Simulation summary

crystal	system	functional	remark	energy of the highest occupied electronic state in the slab's upper half, with the vacuum level at zero [eV]	vacuum-referenced CBM projected on the upper half of the slab [eV]
rearranged, initially bare β-Si3N4(0001) with 1.3 N/nm² each replaced by 3 F	1.50 nm² surface cell	r²SCAN+rVV10	a rebuilt layer, which a real surface needn't reach	-6.91	-3.69
α-cristobalite SiO2(101) with 4.9 × 10¹⁴ F atoms per cm²	1.63 nm² surface cell	r²SCAN+rVV10	-	-9.39	-2.32
hydroxylated monoclinic HfO2(-111), with 2.3 terminal OH and 2.3 bridging OH per nm², after replacing 0.8 OH per nm² by F	1.31 nm² cell	HSE06//r²SCAN+rVV10	-	-7.51	-1.62
fluorinated (0001) surface of wurtzite ZnO (initial bridging F coverage 5.6 nm⁻²) at an adsorbed HF coverage of 7.4 nm⁻²	1.08 nm² surface cell	r²SCAN+rVV10	a rebuilt layer, which a real surface needn't reach; the polar slab has an unscreened field	-6.54	-4.79